{"compound": "amorphous InGaZnO4 (a-InGaZnO4)", "system": "Zn atom (bonded to 4 O at 1.91 to 2.24 Å), defect-free, melt-quenched sample 2", "method": "DFT (r2SCAN)", "remark": "such values missed their lab check; a learned potential made the glass", "C_Q(⁶⁷Zn) [MHz]": 31.1, "η (EFG)": 0.28}
{"compound": "a-In–Ga–Zn–O with cation ratio In:Ga:Zn = 2:1:2", "system": "Zn atom (bonded to 4 O; 3.71 Å from the defect) at interstitial H (charge -1; as a hydroxyl; nearest metals Ga at 2.4 Å, Zn at 2.4 Å, Zn at 2.6 Å, Zn at 2.7 Å and Zn at 2.9 Å)", "method": "DFT (r2SCAN)", "remark": "such values missed their lab check; a learned potential made the glass; metals trap two of the electrons, and in HSE06 such forms are almost never as stable as charge +1; includes a lasting rearrangement of the glass", "C_Q(⁶⁷Zn) [MHz]": -9.6, "η (EFG)": 0.89}
{"compound": "indium zinc oxide (amorphous, 1 In per 5 Zn)", "system": "Zn atom (bonded to 4 O; 3.82 Å from the defect) at an O vacancy (charge 0; the missing O was bonded to 3 In; nearest metals In at 1.8 Å, In at 1.9 Å, In at 2.3 Å, Zn at 3.1 Å and Zn at 3.2 Å)", "method": "HSE06 on r²SCAN geometries", "remark": "such values missed their lab check; a learned potential made the glass", "C_Q(⁶⁷Zn) [MHz]": 24.4}
{"compound": "indium zinc oxide (amorphous, 1 In per 3 Zn)", "system": "Zn atom (bonded to 4 O; 2.92 Å from the defect) at interstitial H (charge +1; as a hydroxyl; nearest metals Zn at 2.4 Å, Zn at 2.4 Å, Zn at 2.5 Å, Zn at 2.9 Å and Zn at 2.9 Å)", "method": "DFT (r2SCAN)", "remark": "such values missed their lab check; a learned potential made the glass", "C_Q(⁶⁷Zn) [MHz]": 18.2, "η (EFG)": 0.43}